Calculated properties

| compound | space group | case | functional | E_form [eV] |
|---|---|---|---|---|
| hexagonal Sc4GaC2Bi | #187 | neutral vacant Sc site (site 1 of 2), 32-atom host supercell, chemical potentials taken from the elemental phases | MACE-MPA-0 (machine-learned potential) | 3.83 |